Simulation summary

compound; symmetry; method; calculated band gap Eg [eV]
CoNi2Li3O6; C2/m, no. 12; HSE06; 1.94
YCeLi2Se4; P2/m, no. 10; r2SCAN; 0.66
PbRu2Ce2; Cmmm, no. 65; HSE06; 0.00
Zn3La2; Fdd2, no. 43; r2SCAN; 0.00